Computed values

At the LDA level, a Sb$_{2}$Ti$_{8}$Zn(110) slab (space group No. 12) (7.8 Å slab) (remark: doubtful: it includes the strain energy of another functional's geometry) shows an E$_{surf}$ of 1.93 J m-2.